First-principles data

Formula; Space group; Case; Method; Remark; Result
beta-Ga2O3; -; point defect Fe_Ga, octahedral Ga site, charge +2, 3 unpaired electrons, no free-carrier scattering, 1e20 defects/cm³, averaged over directions; r²SCAN + T-matrix and Boltzmann transport; "this method missed its lab check on dopants that give free carriers; the defect's scattering is probably a little low; leaves out scattering by the defect's spin or reorientation; the change in the bonds probably reaches beyond the atoms calculated; probably a little high, from the phonon mesh"; "drop in κ_lat at room temperature 12 %; 300 K thermal resistivity rise due to defects 7.6 m K/kW"
Zn(C2H5)Cl* → Zn(C2H5)* + Cl* on Ir(111); -; -; rev-vdW-DF2; "this method puts whole depositions too far uphill; a bond is so stretched that an adsorbate may be little more than its pieces"; reaction energy for separately adsorbed reactants and products -0.22 eV
hydroxylated monoclinic HfO2(001), with 7.6 bridging OH per nm², after replacing 1.9 OH per nm² by Cl; -; 1.05 nm² cell; r²SCAN+rVV10; -; "E_HOMO of the slab (vs. vacuum level) -7.06 eV; E_CBM − E_vac of the slab -2.51 eV"
gaseous SnF4; -; -; PBE0-D3(BJ); -; "d(Sn-F), centre to ligand 1.878 Å; intrinsic atomic orbital charge on the central Sn 2.25 e; Bader charge of the central Sn atom 2.73 e"
polar orthorhombic (Pca21) Hf0.5Zr0.5O2 with Lu on 6.25% of the cation sites and compensating vacancies on 1.56% of the O sites; -; (001) film at -2% biaxial strain, one quasi-random Hf15Zr15Lu2O63 cell; r2SCAN; not checked against measurements; "a 5.166 Å; unit-cell edge b 4.960 Å; cell parameter c 5.168 Å"
amorphous SiO2 with a surface OH density of 4.1 nm⁻²; -; gain peak (mostly the symmetric C-H stretch of CH3 bonded to N) in the infrared difference spectrum (after less before, reacting groups only, field normal to the surface, 20 cm-1 line width) of the step O-H* + SiMe2(NMe2)2 → O-SiMe(NMe2)2* + CH4, 1.5 nm² cell; r²SCAN+rVV10; "not checked against measurements; one small patch, and a learned potential made the glass; the product may have lower forms"; IR band strength gained per cell, quoted for a single line with the same peak height 19 km/mol
non-crystalline In–Ga–Zn oxide with [In]:[Ga]:[Zn] = 2:3:1; -; "O atom (neighbours Ga at 1.94 Å (which has 6 O), Ga at 1.97 Å (5 O), In at 2.06 Å (5 O); 2.81 Å from the defect) at an O vacancy (charge 0; the missing O was bonded to 2 In and 1 Ga; nearest metals In at 2.2 Å, In at 2.3 Å, Ga at 2.9 Å, In at 3.0 Å and Zn at 3.4 Å)"; r2SCAN; "not checked against measurements; a learned potential made the glass; it may ionize in a larger cell; with the core hole its sign may differ"; "initial-state ΔBE(O 1s) vs. the O mean in the defect-free film -0.23 eV; O 1s binding energy shift in the initial-state approximation, relative to the same atom without the defect 0.45 eV"
diamond cubic Si; Fd-3m; (Fe_i–H_i) defect complex, charge +2, spin 3/2, about Cs symmetry, nucleus: Si with 4 Si at 2.35 to 2.41 Å and 1 Fe at 2.77 Å, 2.77 Å from the atom with the most spin, mean of 2 alike; DD-PBE0 on HSE06 geometries; the isotropic part lacks core polarization; "A_iso(²⁹Si) -5.02 MHz; anisotropic part b of the silicon-29 hyperfine interaction (where A∥ = a + 2b) -0.58 MHz"
the gas-phase reaction SnH3(OiPr) → SnH4 + Me2CO; -; -; PBE0-D3(BJ); -; "magnitude of the imaginary frequency at the transition state 793 cm⁻¹; interatomic distance between carbon and hydrogen in the transition state, for the bond that breaks 1.435 Å; interatomic distance between tin and oxygen in the transition state, for the bond that breaks 2.315 Å; internuclear distance of the partially formed Sn-H bond in the activated complex 1.888 Å"
a Si dangling bond (backed by two Si and one Ge) near the interface of HfO2/SiO2 on Si0.75Ge0.25(001) strained to Si; -; 0.4 Å into the Si0.75Ge0.25 from interface 1, the upper (001) face of Si0.75Ge0.25 against SiO2, total charge 0, reaction: Si-H → H in one of that atom's back bonds; r²SCAN + harmonic transition-state theory; "one path at one site in one model; only H's modes are counted; no tunnelling; the same calculation in HSE06 missed its lab check"; "forward H/D kinetic isotope effect at 125 °C 1.7; forward H/D kinetic isotope effect at 400 °C 1.5; ratio of reverse rate constants for H and D, kr(H)/kr(D), at 125 °C 1.4; ratio of reverse rate constants for H and D, kr(H)/kr(D), at 400 °C 1.4"
gas-phase dissociative electron attachment e⁻ + InMeEt → InMe + C2H5⁻; -; -; B2GP-PLYP-D3(BJ)//ωB97X-D3(BJ); not checked against measurements; 0 K thermochemical limit for the reaction 1.16 eV
gaseous ReOCl2⁺; -; triplet, cation of: dichlorooxorhenium; B2GP-PLYP-D3(BJ)//ωB97X-D3(BJ); "the singlet is spin-contaminated, so the true gap may differ much; a ground state's spin is unsure"; ΔE_elec(singlet − triplet) -0.06 eV